optPBE-vdW gives KPS (P21/m) an atomic volume of 27.9 Å³ per atom.

HSE06+D3 gives ZrS2Br2 (C2/m) (+1% biaxial strain in the (001) plane) a unit-cell parameter a of 6.820 angstrom, a unit cell dimension b of 12.17 angstrom, a c of 7.114 angstrom, a density of 3.792 g cm⁻³, a mean distance to the closest neighbouring atom of 2.421 angstrom and a minimum first-shell coordination distance d_min of S of 2.038 angstrom.

DFT-LDA predicts that NaS2F2 (C2/m) has a formation enthalpy of -1.61 eV/atom.

DFT-LDA gives YCaC4 (Cmmm) (+2% uniaxial strain along [001]) an average DOS within approximately ±0.2 eV of the Fermi level of 0.161 states/eV per atom.